Simulation summary

Compound, System, Functional, Remark, Result
clean MgO(100), "one impact of a neutral 25 eV Ar atom, incident along the normal, aimed at a point 0.1 Å from the highest atom, which is O, on a line that passes 0.09 Å from O at the top and 0.10 Å from Mg 2.1 Å below the top, slab at 0 K, depths below the host's highest atom, negative above it", r²SCAN molecular dynamics, "the total energy wasn't well conserved; one trajectory, not a mean", kinetic energy of the target slab 188.4 fs into the simulation 8.08 eV
"α-quartz SiO2(0001), 9.7 geminal silanols/nm², after OH → F exchange of 6.3 per nm²", "one impact of a neutral 50 eV Ar atom, incident along the normal, aimed at a point 0.1 Å from the highest Si atom, on a line that passes 1.10 Å from F 0.1 Å above the top and 1.50 Å from O 0.4 Å below the top, slab at 0 K, depths below the host's highest atom, negative above it", r²SCAN molecular dynamics, "one trajectory, not a mean", kinetic energy of the target slab 206.9 fs into the simulation 13.03 eV; kinetic energy of the target slab 288.5 fs into the simulation 11.43 eV
unsupported monolayer h-BN, "one impact of a neutral 50 eV Ar atom, incident at 75° from the normal, on a line that passes 1.94 Å from N at the top and 1.56 Å from B at the top, slab at 0 K, depths below the host's highest atom, negative above it", r²SCAN molecular dynamics, "one trajectory, not a mean", kinetic energy of the target slab 0.8 fs into the simulation 0.00 eV; kinetic energy of the target slab 5 fs into the simulation 0.00 eV; kinetic energy of the target slab 9.2 fs into the simulation 0.00 eV; kinetic energy of the target slab 13.4 fs into the simulation 0.00 eV; kinetic energy of the target slab 17.6 fs into the simulation 0.00 eV; kinetic energy of the target slab 21.8 fs into the simulation 0.01 eV
"initially bare monoclinic HfO2(-111), after adding 10.7 HCl per nm²", "one impact of a neutral 25 eV Ar atom, incident along the normal, on a line that passes 1.65 Å from Cl 1.4 Å below the top and 0.67 Å from H 4.0 Å below the top, slab at 0 K, depths below the host's highest atom, negative above it", r²SCAN molecular dynamics, "the total energy wasn't well conserved; one trajectory, not a mean", kinetic energy of the target slab 1.2 fs into the simulation 0.00 eV; kinetic energy of the target slab 7.1 fs into the simulation 0.00 eV; kinetic energy of the target slab 13 fs into the simulation 0.00 eV; kinetic energy of the target slab 18.9 fs into the simulation 0.01 eV; kinetic energy of the target slab 24.9 fs into the simulation 0.07 eV; kinetic energy of the target slab 30.9 fs into the simulation 0.13 eV